Computed values

Crystal, Symmetry, Case, Functional, Result
RbLi2YCl6, R-3, -, r2SCAN+D3(BJ)-ATM, lowest zone-center optical phonon frequency (negative if imaginary) 50.02 cm-1; direction-averaged optical dielectric constant 2.432; zero-frequency electronic refractive index (directional average) 1.560; refractive index difference ne − no -0.086
Hf3NbCN3, Pm-3m, -, DFT-PBEsol, lowest zone-center optical phonon frequency (negative if imaginary) 145.3 cm-1
CdZn2STe2, I-4m2, +1.5% uniaxial strain along [001], MACE-MPA-0 (machine-learned potential), lowest zone-center optical phonon frequency (negative if imaginary) 35.34 cm-1
ordered Ta0.5Nb0.5Co2Al3, I4/mmm, -, DFT-PBEsol, lowest zone-center optical phonon frequency (negative if imaginary) 120.9 cm-1
Rh2Ni2Mg3In, Fmmm, -1.5% biaxial strain in the (100) plane, DFT-r2SCAN, lowest zone-center optical phonon frequency (negative if imaginary) 66.57 cm-1
RhPt2Sn, P4/mmm, -1.2% strain applied along the [110] axis, DFT-HSE06, lowest zone-center optical phonon frequency (negative if imaginary) 107.3 cm-1
CdHgS2, I-42d, "+1.5% biaxial strain in the (100) plane, other dimensions held", SevenNet-0+D3(BJ) (machine-learned potential), lowest zone-center optical phonon frequency (negative if imaginary) 24.82 cm-1
BaSr2Al3Sn3H3, R3, -, DFT-PBEsol, lowest zone-center optical phonon frequency (negative if imaginary) 70.11 cm-1
Mg2ScPd, F-43m, -, DFT-HSE06, lowest zone-center optical phonon frequency (negative if imaginary) 93.71 cm-1
paramontroseite vanadium dioxide, -, "(001)-plane biaxial strain: +2%, cell clamped out of plane", DFT-PBEsol, lowest zone-center optical phonon frequency (negative if imaginary) -28.63 cm-1
SrO2 (strontium peroxide), Immm, -, DFT-HSE06, lowest zone-center optical phonon frequency (negative if imaginary) 185.2 cm-1
1T-SnSe2, P-3m1, +3% shear strain between [11-20] and [1-100], optB88-vdW, lowest zone-center optical phonon frequency (negative if imaginary) 115.9 cm-1